[LAK on r2SCAN geometries] amorphous oxide with a metal composition of In:Ga:Zn = 4:2:3, O atom (bonded to 3 In and 1 Zn at 1.92 to 2.22 Å), defect-free, melt-quenched sample 5 (remark: such values missed their lab check; a learned potential made the glass): ¹⁷O quadrupole coupling constant (C_Q) = 2.27 MHz
[r2SCAN] C [Fd-3m], cleavage on the (110) plane, cut between atomic planes 1.26 Å apart: largest magnetic moment on any atom after rigid separation by 1.4 Å = 0.32 Bohr magnetons, largest magnetic moment on any atom after rigid separation by 1.9 Å = 0.40 Bohr magnetons, largest magnetic moment on any atom after rigid separation by 2.6 Å = 0.42 Bohr magnetons, largest magnetic moment on any atom after rigid separation by 3.6 Å = 0.42 Bohr magnetons, largest magnetic moment on any atom after complete rigid separation = 0.43 Bohr magnetons
[r2SCAN] junction of two fcc Cu(111) electrodes with 3 Cl atoms per nm² between them, layers listed bottom to top, parallel close-packed rows, the two electrodes aligned (remark: this method missed its lab check; an idealized interface): interface-stack work of separation, weakest plane = 1.85 J m⁻²
[ωB97M-V//ωB97X-D3(BJ)] the gas-phase dissociation Ru(EtCp)⁻ → Ru⁻ + EtCp (remark: not checked against measurements; a ground state's spin is unsure; an atom's spin-orbit lowering may be too small): E_diss at 0 K = 2.71 eV
[LAK on r2SCAN geometries] amorphous oxide with a metal composition of In:Ga:Zn = 1:4:1, Ga atom (bonded to 4 O at 1.81 to 1.86 Å), defect-free, melt-quenched sample 1 (remark: such values missed their lab check; a learned potential made the glass): quadrupole interaction constant C_Q of the ⁷¹Ga nucleus = 18.3 MHz
[HSE06 on r2SCAN geometries] InGaZnO4 in a low-density amorphous state at 5.53 g/cm³, O atom (of a hydroxyl; neighbours Ga at 2.05 Å (which has 4 O), In at 2.30 Å (6 O), In at 2.39 Å (5 O); H at 0.987 Å; 0.99 Å from the defect) at an O vacancy holding two H (charge +2; as one H on metal and a hydroxyl; the missing O was bonded to 2 In, 1 Ga and 1 Zn; nearest metals Ga at 1.7 Å, Zn at 2.0 Å, In at 2.6 Å, In at 2.9 Å and Ga at 3.1 Å) (remark: such values missed their lab check; a learned potential made the glass): ¹⁷O quadrupole coupling constant (C_Q) = -5.45 MHz, electric-field-gradient (EFG) asymmetry η = 0.33
[r2SCAN] amorphous In-Zn-O with In:Zn = 1:3, Zn atom (bonded to 5 O; 2.63 Å from the defect) at interstitial H (charge -1; as H on metal; nearest metals Zn at 1.6 Å, Zn at 1.8 Å, In at 2.2 Å, Zn at 2.6 Å and Zn at 3.4 Å) (remark: not checked against measurements; a learned potential made the glass; usually not the lowest form at this charge; includes a lasting rearrangement of the glass; without the cell's charged background, about 0.2 eV higher per unit of positive charge; with the core hole its sign may differ): initial-state Zn 1s core-level binding energy shift relative to the Zn average in the defect-free film = 0.01 eV, initial-state Zn 1s core-level shift (CLS) from the same atom's binding energy in the pristine structure = 0.00 eV
[rev-vdW-DF2//r2SCAN+rVV10] bare Ru(0001), reaction RuCp2 → C10H9Ru* + H* (by C-H scission; RuCp2 = bis(cyclopentadienyl)ruthenium) at a full inhibitor layer of butanethiol (bound by BuSH → C4H9S* + ½ H2; 5.7 per nm²), less one molecule per cell,, 1.57 nm² cell (remark: not checked against measurements): reaction energy from the separated reactants to the adsorbed products = 0.55 eV
[r2SCAN] interstitial O2 in an amorphous In–Ga–Zn oxide with atomic ratio In:Ga:Zn = 1:3:6, charge -1, as a superoxide ion, with O bonded to Ga at 2.17 Å, Ga at 2.29 Å, and O bonded to Zn at 2.01 Å (remark: a learned potential made the glass): oxygen–oxygen bond length = 1.327 Å, harmonic frequency of the defect's highest localized mode with the host clamped = 1156 cm-1, avg. Bader charge per atom of that O = -0.42 e
[LAK] vacancy on an O site in a stack of amorphous HfO2 with TiN(001) electrodes on both sides, 3-fold Hf-coordinated site in a-HfO2, 9.2 Å from the electrode's outermost plane at interface 1, 8.6×10¹³ cm⁻² (remark: one site in one model; another charge is nearly as low): defect charge state with EF aligned to the electrode Fermi level = 0.00 e, defect-induced gain in Bader electrons of the electrode = 0.00
[TASK on r2SCAN+rVV10 geometries] 2H-MoSe2 (space group P63/mmc) doped with 2.0×10²¹ cm⁻³ vanadium occupying 12.5% of the molybdenum sites, ordered uncharged dopants in a bulk layered crystal, r2SCAN+rVV10-optimized lattice of the undoped material, spin-orbit effects ignored (remark: not checked against measurements): dopant-induced shift ΔE of the lowest-lying sublevel of the minority-spin valence-band edge = -0.524 eV, minority-spin spectral weight of the lowest level of the split valence band edge = 20 %, energy of the second-lowest minority-spin VBM-derived level relative to the undoped VBM = 0.362 eV, share of the valence-band-edge spectral weight in its second-lowest split component (minority spin) = 79 %
[harmonic transition-state theory on r2SCAN+rVV10//rev-vdW-DF2] reaction of adsorbed Mo(NH3)Br3 to form adsorbed Mo(HBr)(NH2)Br2 at the molybdenum/nitrogen-terminated (001) face of beta-phase Mo2N (remark: the same calculation in rev-vdW-DF2 missed its lab check on barriers; the barrier may be far too high, as the path may not begin at the reactant's lowest pose; only an estimate, as no saddle converged): log₁₀ of the backward rate constant kb (s⁻¹) at 300 °C = 12.3
[rev-vdW-DF2] adlayer of Cp on Al-terminated Al3Ti(110), 1.87 nm² of surface per periodic cell (remark: lies above a mixture of thinner and denser layers in rev-vdW-DF2): work function Φ at 4.8 nm⁻² = 4.25 eV
[PBEsol ΔSCF on r2SCAN+rVV10 geometries] clean AlN(10-10) surface, surface Al atom (bonded to 3 N, and to Cl of the adsorbate; 0.1 Å above the adsorbate-free surface's top heavy atom) beside reacted SiCl4 (split into Cl3Si (on Al and N) and Cl (on Al)), areal coverage of 1.08 per square nanometer (remark: its lab check passed, but had no case like this; its calibration, in a metal, may not carry over; other products may be lower): Al 2p3/2 binding energy (referenced to the vacuum level of the adsorbate-free surface, calibrated to one measured line) = 78.59 eV
[PBEsol (partly with r2SCAN force constants) + T-matrix and Boltzmann transport] zinc-blende BP [F-43m], Cr on B's site, neutral, 3 unpaired electrons (remark: the same calculation in r2SCAN missed its lab check; leaves out scattering by the defect's spin or reorientation; rough, as its electronic state depends on the k-points; sensitive to a small gap between the defect's levels): critical defect concentration for a 10% drop in κL at 300 K = 7.6e+17 cm^-3, critical defect concentration for a 50% drop in κL at 300 K = 1.2e+19 cm^-3
[PBEsol ΔSCF on r2SCAN+rVV10 geometries] hydroxylated α-Al2O3 (0001) facet with bridge-bonded OH at a surface concentration of 15.3/nm², N atom (in C4H12N2Zr; bonded to 2 C and Zr; accepting an H bond from O; one of 2 alike) of the adsorbed product of the step O-H* + O-Zr(NMe2)3* → (O)2Zr(NMe2)2* + HNMe2 (earlier: Zr(NMe2)4 binds at O-H and loses NMe2 as HNMe2), areal coverage of 0.73 per square nanometer (remark: not checked against measurements; the product may have lower forms): N 1s core-level shift relative to N bonded to 2 C and Zr in gas-phase Zr(NMe2)4 = -1.25 eV